Simulation summary

DFT-r2SCAN run on alpha-Al2O3, P(O) finished: unpaired electron number in the q = -1 state = 0.0, on-site magnetic moment of P in the +4 charge state, integrated over the PAW sphere = 0.35 Bohr magnetons, on-site magnetic moment of P in the 0 charge state, integrated over the PAW sphere = 0.37 Bohr magnetons
RPBE//r2SCAN+rVV10 run on bulk CaO (Fm-3m), etch reaction CaO(s) + 2 Hacac(g) → Ca(acac)2(g) + H2O(g) (remark: only r2SCAN+rVV10 has a lab check's verdict) finished: ΔE_overall per atom removed = -0.44 eV
PBEsol + a wind-force scattering model run on cubic Ta (Im-3m), jump of one solute Fe atom into a neighboring Ta vacancy, hop length 2.86 Å, hop vector (0.5, 0.5, 0.5) in units of the lattice vectors a, b, c (remark: the same calculation in r2SCAN missed its lab check; its sign is often wrong in transition metals) finished: electromigration wind-force coefficient K, Z*_wind × ρ, with j parallel to the jump vector (negative = force in the direction of electron flow) = 92 μΩ·cm
r2SCAN on HSE06 geometries run on monoclinic ZrO2 (P2_1/c), O(i), charge +1, spin 1/2, about C1 symmetry, nucleus: Zr with 8 O at 2.10 to 2.30 Å, 2.19 Å from the atom with the most spin (remark: this charge is never the stable one) finished: Voronoi atomic spin population ρ = -0.013 electrons
DFT-r2SCAN run on amorphous InGaZnO4 (a-InGaZnO4), Zn atom (neighbours O at 1.94, 1.97 and 2.06 Å; nearest metal Zn at 3.19 Å; 1.72 Å from the defect) at an O vacancy (charge +2; the missing O was bonded to 3 In and 1 Zn; nearest metals Zn at 1.7 Å, In at 2.2 Å, In at 2.3 Å, Ga at 3.1 Å and Ga at 3.3 Å) (remark: such values missed their lab check; a learned potential made the glass; includes a lasting rearrangement of the glass) finished: electric quadrupole interaction constant C_Q(⁶⁷Zn) = 40.0 MHz, η (EFG) = 0.57
DFT-HSE06 run on D03 LaMg3, after r2SCAN structural relaxation finished: ballistic conductance per unit area across the (001) plane = 0.413 ×10¹⁵ S/m², ballistic conductance per unit area across the (110) plane = 0.432 ×10¹⁵ S/m², ballistic conductance per unit area across the (111) plane = 0.438 ×10¹⁵ S/m²
transition-state theory with Eckart tunneling on r2SCAN-D4//ωB97X-D3(BJ) (ωB97X-V for some structures) run on gas-phase reaction MoOF4 + Si(OH)(OSiH3)3 → Mo(OSi(OSiH3)3)(OH)F4, second reactant: a molecular model of a lone silanol; surface modeled: silica (remark: not checked against measurements) finished: log₁₀ of the rate coefficient in cm³ molecule⁻¹ s⁻¹ at 100 °C in the high-pressure limit = -24.1, log₁₀ of the rate coefficient in cm³ molecule⁻¹ s⁻¹ at 200 °C in the high-pressure limit = -22.6, log₁₀ of the rate coefficient in cm³ molecule⁻¹ s⁻¹ at 300 °C in the high-pressure limit = -21.5, log₁₀ of the rate coefficient in cm³ molecule⁻¹ s⁻¹ at 400 °C in the high-pressure limit = -20.7
rev-vdW-DF2 run on the reaction CH3NCH2* → CH3NCH* + H* on Si-terminated CoSi2(111) finished: TS C···H distance (bond cleavage) = 1.49 angstrom, ν_imag of the transition state (magnitude, slab frozen) = 871 cm-1, net adsorbate charge at the transition state from Bader analysis = -1.10 e, ΔZPE‡ (forward) = -0.16 eV